First-principles data

one NH3 molecule on free-standing monolayer 1H-MoS2 with a hole of one ring (three Mo and three S columns) | rev-vdW-DF2 on r²SCAN+rVV10 geometries (remark: r2SCAN+rVV10 missed its lab check on the few such cases measured; the empty sheet may be in a higher spin state; one such state, which may not be the lowest) | energy of the chemisorbed state relative to the free gas molecule -2.00 eV
one H2 molecule on free-standing graphene with a divacancy whose 4 rim atoms each carry one H | r²SCAN+rVV10 (remark: r2SCAN+rVV10 missed its lab check on the few such cases measured) | energy of the penetration transition state with respect to the free gas 2.60 eV | E_ads (physisorption, negative = bound) -0.059 eV | penetration barrier relative to the physisorption minimum 2.66 eV